addition reaction MoOCl<sub>3</sub> + SiH<sub>4</sub> → MoH(SiH<sub>3</sub>O)Cl<sub>3</sub> in the gas phase
functional: ωB97X-D3(BJ)
Si···H distance for the cleaved bond in the product: 4.57 Å
Mayer bond order of the broken Si-H bond in the product: 0.00
length of the newly formed Mo–H bond in the product: 1.65 Å
Mayer bond order (MBO) of the newly formed Mo–H bond in the product: 0.93
length of the newly formed Si–O bond in the product: 1.69 Å
Mayer bond order (MBO) of the newly formed Si–O bond in the product: 0.90

the second transition state in the aqueous cleavage of the Si-H bond of Si(SiH3)3-H (a cluster model of silicon) by OH⁻ with N(CH3)4⁺, 3 further explicit waters, etchant at 1 mol/L, its parts already together, associative path; at this point: Si-H breaks
functional: B3LYP-D4/C-PCM
distance between the central Si and the leaving H: 2.308 Å
magnitude of the imaginary vibrational frequency: 133 cm-1

saddle point for the gas-phase SiH<sub>2</sub>Cl<sub>2</sub> + (CH<sub>3</sub>)<sub>3</sub>CNH<sub>2</sub> → SiHCl<sub>2</sub>NHC(CH<sub>3</sub>)<sub>3</sub> + H<sub>2</sub> protonolysis reaction, singlet PES
functional: ωB97X-D3(BJ)
bond-breaking Si···H distance: 1.83 Å
Mayer bond order for the Si-H bond being cleaved: 0.51
bond-breaking H···N distance: 1.26 Å
Mayer bond order for the H-N bond being cleaved: 0.40
forming Si–N bond length: 1.83 Å
Mayer bond order between the bond-forming Si and N atoms: 0.81

second transition state in the aqueous cleavage of the Si-H bond of Si(GeH3)(SiH3)2-H (a cluster model of SiGe) by OH⁻, 3 further explicit waters, etchant at 1 mol/L, associative path; at this point: Si-H breaks and H transfer
functional: B3LYP-D4/C-PCM
distance between the central Si and the leaving H: 2.456 Å
magnitude of the imaginary vibrational frequency: 186 cm-1

gaseous SiH(SH)⁺, doublet, cation of: hydrido(sulfanyl)silicon
functional: ωB97X-D3(BJ)
Si–H distance (center to ligand): 1.488 Å
Si–S distance: 2.026 Å
H–Si–S valence angle: 116 deg

gas-phase formation of SiHBr<sub>3</sub> and SiH<sub>3</sub>SiH<sub>2</sub>Br from SiBr<sub>4</sub> and Si<sub>2</sub>H<sub>6</sub> via ligand exchange
functional: ωB97X-D3(BJ)
Si-H distance (new bond, first product): 1.47 Å
MBO(Si–H) for the new bond in the first product: 0.94
Hirshfeld charge of Si in the first product: 0.28 e
distance between the newly bonded Si and Br atoms in the second product: 2.23 Å
BO_Mayer(Si–Br) of the new bond in product 2: 1.11
Hirshfeld partial charge on Si at the reaction center of the second product: 0.22 e

gaseous SiHClBr2, name: dibromochlorosilane
functional: ωB97X-D3(BJ)
Si–H distance: 1.466 Å
Si–Cl distance: 2.029 Å
Si–Br distance (center to ligand): 2.188 Å
θ(Br–Si–Br): 110 deg
narrowest Br–Si–Cl angle: 109 deg
maximum bond angle θ(Br-Si-Cl): 110 deg

gaseous SiH2Br2, name: dibromosilane
functional: ωB97X-D3(BJ)
Si–H distance (center to ligand): 1.471 Å
Si–Br distance (center to ligand): 2.199 Å
θ(Br–Si–Br): 110 deg
Br–Si–H valence angle: 109 deg
θ(H–Si–H): 113 deg